| Crystal | Symmetry | System | Theory | Magnetic moment per atom [μ_B/atom] |
|---|---|---|---|---|
| HfFe$_{3}$PtNi | Pmm2, No. 25 | at 2.5 GPa | DFT-HSE06 | 1.57 |